{"compound": "Ga2SnSe3", "space_group": "P-3m1", "system": "no spin", "method": "r2SCAN+rVV10", "enthalpy of formation [eV per atom]": -0.6}
{"compound": "orthorhombic CdCs2GeSe4", "space_group": "Pca21, #29", "method": "r2SCAN+rVV10", "enthalpy of formation [eV per atom]": -1.0}
{"compound": "trigonal In3S4", "space_group": "P3m1, #156", "method": "DFT (PBEsol)", "enthalpy of formation [eV per atom]": -0.6}
{"compound": "rhombohedral CrInO3", "space_group": "R-3, #148", "method": "r2SCAN meta-GGA", "enthalpy of formation [eV per atom]": -2.1}